HSE run on AgB (P-3m1) finished: theoretical band gap = 0.00 eV